Computed values

Y2ZrGeTe6 (space group C2) / r²SCAN+rVV10 / calculated least direct gap 0.89 eV
Ag₂Cu₂O₂(SeO₃) (space group P1̄) / r²SCAN+rVV10 / calculated least direct gap 0.76 eV
Ba2Sr2BiSbTe (space group I212121) / HSE06 / calculated least direct gap 1.55 eV
Zn₂GeO₃ (space group P4/nmm) / r2SCAN / calculated least direct gap 2.43 eV
LiIrS2 (space group P-3m1) / r²SCANh / calculated least direct gap 2.23 eV / density 6.92 g/cm³ / energy above competing phases -14 meV/atom
B₂Te₃S₆ (space group R3̄c) / HSE06 / calculated least direct gap 1.25 eV
CuP₂O₆ (copper metaphosphate) (space group C2/c) / HSE06 / calculated least direct gap 4.61 eV
Li₃C₂I (space group R3m) / HSE06 / calculated least direct gap 4.40 eV
BaSrTbBiO₆ (space group F4̄3m) / HSE06 (remark: 4f levels left out) / calculated least direct gap 3.90 eV / calculated band gap with spin-orbit coupling 3.91 eV
K3Ag3As2 (space group R-3m) / HSE06 / calculated least direct gap 1.64 eV
La₃InO₆ (space group R3) / HSE06 / calculated least direct gap 5.34 eV / calculated band gap with spin-orbit coupling 4.94 eV
Bi₂CuAlS₅ (space group Cmc2₁) / r²SCAN+rVV10 / calculated least direct gap 0.84 eV
FePdSnGeS₄ (space group P2₁/c) / r²SCAN+rVV10 / calculated least direct gap 0.90 eV
Ag₂ScCl₇ (space group C2/m) / r²SCAN+rVV10 / calculated least direct gap 0.55 eV
Sr2YBiSe5 (space group Pnma) / r²SCAN+rVV10 / calculated least direct gap 1.95 eV
BiSbCl₈ (space group P2₁/c) / HSE06 / calculated least direct gap 2.70 eV
SrZr(BO₃)₂ (space group R3̄) / HSE06 / calculated least direct gap 6.50 eV / calculated band gap with spin-orbit coupling 6.49 eV
NaLi3Sr2S4 (space group P4/nmm) / HSE06 / calculated least direct gap 3.54 eV
BiMo2O7(O3) (space group P21/m) / HSE06 / calculated least direct gap 3.48 eV
NiSi₂S₅ (space group Pnma) / r²SCAN+rVV10 / calculated least direct gap 0.95 eV
K₂Na₄PI₃ (space group P3̄m1) / HSE06 / calculated least direct gap 1.07 eV
rock salt manganese(II) oxide (space group Fm3̄m) / HSE06 / calculated least direct gap 3.61 eV / density 5.43 g/cm³ / energy above competing phases 27 meV/atom; vs observed: density 5.46 g/cm³ (manganosite)
CaCu₃O₄ (space group P4/mmm) / r²SCAN+U+rVV10 / calculated least direct gap 1.69 eV
half-Heusler HfPtGe / HSE06 / calculated least direct gap 2.02 eV / calculated band gap with spin-orbit coupling 1.39 eV